DFT results

Crystal	Space group	Functional	Electronic DOS in a window of about ±0.2 eV centered on the Fermi energy [states/eV per atom]
CaMg3Zn	No. 11	HISS	0.411